Computed values

Q: What does DFT-LDA give for a (110) slab of TiCo (Pm-3m, no. 221) (10.4 Å slab) (remark: doubtful: it includes the strain energy of another functional's geometry)?
A: The γ_surf is 2.1 J/m^2.

Q: What does PET-OMat-S (machine-learned potential) give for a (110) slab of zircon-type CaCrO4 (5.2 Å slab)?
A: The γ_surf is 0.4 J/m^2.

Task: estimate the MACE-MPA-0 (machine-learned potential) result for a (100) slab of GeSiN2O (P21, no. 4) (19.2 Å slab).
Answer: γ_surf 1.6 J/m^2

Task: estimate the DFT-LDA result for a (110) slab of PtAl (P4/mmm, no. 123) (13.5 Å slab) (remark: doubtful: it includes the strain energy of another functional's geometry).
Answer: γ_surf 1.3 J/m^2

Task: estimate the RPBE result for the (11-20) surface of InGaTe2 (R-3m) (6.3 Å film) (remark: doubtful: it includes the strain energy of another functional's geometry).
Answer: γ_surf 0.1 J/m^2

Task: estimate the DFT (PBE) result for the (001) surface of RuPtGeSi (P21) (4.9 Å film).
Answer: γ_surf 1.4 J/m^2

Task: estimate the DFT (PBE) result for the (001) surface of SrHfO3 (Pnma) (8.6 Å film) (remark: doubtful: it includes the strain energy of another functional's geometry).
Answer: γ_surf 1.3 J/m^2

Task: estimate the DFT (PBEsol) result for a (001) slab of TiO2 (Pnma, no. 62) (9.0 Å slab).
Answer: γ_surf 0.8 J/m^2
Measurements on TiO2 (rutile, P42/mnm) find a mean surface energy of 2.2 J/m² (calorimetry).